Calculated properties

When Ac3SnN (space group Pm-3m) is calculated with r²SCAN+rVV10, the shortest Ac–N bond length is 2.65 Å and the shortest Ac–Sn bond length is 3.75 Å.